First-principles data

compound; case; theory; remark; result
Mo(110) surface with a 1/2 ML (2×1) oxygen overlayer in threefold sites; "surface O atom (bonded to 3 Mo, and to Sn of the adsorbate; 0.1 Å above the adsorbate-free surface's top heavy atom; one of 2 alike) beside intact adsorbed Sn(NMe2)4, coverage 0.89 × 10¹⁴ cm⁻²"; PBEsol ΔSCF on r2SCAN+rVV10 geometries; its lab check passed, but had no case like this; O 1s core-level binding energy relative to EF (calibrated against one experimental peak) 530.77 eV
amorphous Al2O3 surface with OH at an areal density of 7.2 nm⁻²; "surface O atom (bonded to H and 2 Al; donating an H bond to O; 2.5 Å below the adsorbate-free surface's top heavy atom) beside intact adsorbed SiH2I2, coverage 0.90 × 10¹⁴ cm⁻²"; r2SCAN ΔSCF on r2SCAN+rVV10 geometries; "its lab check passed, but had no case like this; one small patch, and a learned potential made the glass; the surface is metastable, as it has a lower form; partly dissociated, with a bond stretched by over 18%; a bond of the surface opens"; "EB(O 1s) (adsorbate-free surface E_vac = 0, calibrated to one experimental line) 537.95 eV; oxygen 1s core-electron binding energy shift (ΔCEBE) from the same level in the substrate 1.91 eV; initial-state term of ΔEB(O 1s) relative to the substrate line 1.44 eV; O 1s XPS shift due to final-state effects, measured from the substrate's own peak 0.47 eV"
Si(100)-(2×1) with two H atoms per dimer, one at each end; "O atom (in CO; bonded to C) of reacted CO (inserted into a surface Si-Si bond), coverage 0.85 × 10¹⁴ cm⁻²"; r2SCAN ΔSCF on r2SCAN+rVV10 geometries; "other products may be lower; less sure, as electrons probably drifted into a level that the hole pulls down"; EB(O 1s) (adsorbate-free surface E_vac = 0, calibrated to one experimental line) 535.54 eV
amorphous SiO2 with 2.1 OSiMe3 and 2.1 OH per nm²; "O atom (in O4Ru; bonded to Ru, and to Si of the surface) of reacted RuO4 (turned into CH3O4Ru (with CH3 from the slab, on Si)), coverage 0.69 × 10¹⁴ cm⁻²"; r2SCAN ΔSCF on r2SCAN+rVV10 geometries; "its lab check passed, but had no case like this; one small patch, and a learned potential made the glass; the surface is metastable, as it has a lower form; other products may be lower"; "EB(O 1s) (adsorbate-free surface E_vac = 0, calibrated to one experimental line) 536.39 eV; oxygen 1s core-electron binding energy shift (ΔCEBE) from the same level in the substrate -1.19 eV; initial-state term of ΔEB(O 1s) relative to the substrate line -0.22 eV; O 1s XPS shift due to final-state effects, measured from the substrate's own peak -0.97 eV"
bare bixbyite In2O3(111); -; r2SCAN ΔSCF on r2SCAN+rVV10 geometries; -; O 1s core-level binding energy of an interior atom about 4 Å below the surface (relative to vacuum, calibrated against one experimental peak) 534.94 eV
hydroxylated monoclinic HfO2(-111) surface (2.3 terminal OH/nm², 2.3 bridging OH/nm²); "surface O atom (bonded to 2 H and Hf; 0.2 Å above the adsorbate-free surface's top heavy atom) beside intact adsorbed MoOCl4, coverage 0.76 × 10¹⁴ cm⁻²"; HSE06 ΔSCF on r2SCAN+rVV10 geometries; "its lab check passed, but had no case like this; partly dissociated, with a bond stretched by over 18%; a bond of the surface opens"; "EB(O 1s) (adsorbate-free surface E_vac = 0, calibrated to one experimental line) 539.39 eV; oxygen 1s core-electron binding energy shift (ΔCEBE) from the same level in the substrate 4.19 eV"
m-HfO2(010) with TiN(001) top and bottom electrodes; "O atom (bonded to 3 Hf at 2.06 to 2.18 Å; 4.4 Å into the monoclinic HfO2(010) from the electrode's outer plane) in a stack"; LAK ΔSCF on r2SCAN geometries; "atoms' shifts narrowly missed their lab check; one small model of the interface; the stack has a lower, rebuilt form; the oxide's binding energies are probably too high"; O 1s core-level binding energy referenced to EF and calibrated against one experimental peak 531.72 eV
pristine rhodium (111) substrate; O atom (bonded to C, and to Rh of the surface) of intact adsorbed CF3COOH, coverage 1.01 × 10¹⁴ cm⁻²; PBEsol ΔSCF on r2SCAN+rVV10 geometries; its lab check passed, but had no case like this; O 1s core-level binding energy relative to EF (calibrated against one experimental peak) 530.41 eV
pristine copper (111) substrate; "O atom (bonded to C, and to Cu of the surface; accepting an H bond from O) of intact adsorbed hexafluoroacetylacetone (enol), coverage 1.14 × 10¹⁴ cm⁻²"; PBEsol ΔSCF on r2SCAN+rVV10 geometries; its lab check passed, but had no case like this; O 1s core-level binding energy relative to EF (calibrated against one experimental peak) 530.69 eV
pristine surface of amorphous InGaZnO4; "O atom (bonded to C; one of 5 alike) of intact adsorbed W(CO)6, coverage 0.86 × 10¹⁴ cm⁻²"; HSE06 ΔSCF on r2SCAN+rVV10 geometries; "its lab check passed, but had no case like this; one small patch, and a learned potential made the glass; a bond of the surface opens"; "EB(O 1s) (adsorbate-free surface E_vac = 0, calibrated to one experimental line) 539.23 eV; oxygen 1s core-electron binding energy shift (ΔCEBE) from the same level in the substrate 3.18 eV"
4H-SiC(0001) surface with one OH bonded to each topmost Si atom; "surface O atom (bonded to H, and to O of the adsorbate; accepting an H bond from O, donating an H bond to O; 0.9 Å above the adsorbate-free surface's top heavy atom) beside reacted atomic O (turned into HO2 (with OH from the slab, on Si)), coverage 1.02 × 10¹⁴ cm⁻²"; HSE06 ΔSCF on r2SCAN+rVV10 geometries; "an idealized termination; other products may be lower; less sure, as electrons probably drifted into a level that the hole pulls down"; EB(O 1s) (adsorbate-free surface E_vac = 0, calibrated to one experimental line) 538.19 eV
clean monoclinic WO3(001) slab; -; r2SCAN ΔSCF on r2SCAN+rVV10 geometries; its lab check passed, but had no case like this; O 1s core-level binding energy of an interior atom about 8 Å below the surface (relative to vacuum, calibrated against one experimental peak) 536.94 eV
Ru(0001), with a full layer of H in fcc hollows; O atom (bonded to 3 Ru of the surface) of adsorbed atomic O, coverage 0.99 per nm²; PBEsol ΔSCF on r2SCAN+rVV10 geometries; "at best metastable, as a reacted form is lower; a bond of the surface opens"; O 1s core-level binding energy relative to EF (calibrated against one experimental peak) 530.33 eV
Ti3AlC(001)/amorphous HfO2/Ti3AlC(001); "O atom (bonded to 2 Hf at 2.00 to 2.03 Å and 1 Ti at 2.00 Å; 2.8 Å from the defect's centre; 2.0 Å into the amorphous HfO2 from the electrode's outer plane) at an O vacancy (1.8 Å into the amorphous HfO2 from the electrode's outer plane) in a stack"; PBEsol ΔSCF on r2SCAN geometries; "atoms' shifts narrowly missed their lab check; one small model of the interface; the stack's own moments are left out; the oxide's binding energies are probably too high"; O 1s core-level binding energy referenced to EF and calibrated against one experimental peak 530.95 eV
hydroxylated monoclinic ZrO2(-111), with 4.5 bridging OH per nm²; "surface O atom (bonded to H, and to Cl of the adsorbate; donating an H bond to O; 1.2 Å above the adsorbate-free surface's top heavy atom) beside reacted Cl2 (split into Cl (on Zr) and ClHO (with OH from the slab, on Zr)), coverage 0.75 per nm²"; HSE06 ΔSCF on r2SCAN+rVV10 geometries; "its lab check passed, but had no case like this; other products may be lower; less sure, as electrons probably drifted into a level that the hole pulls down"; "EB(O 1s) (adsorbate-free surface E_vac = 0, calibrated to one experimental line) 537.39 eV; oxygen 1s core-electron binding energy shift (ΔCEBE) from the same level in the substrate 2.76 eV"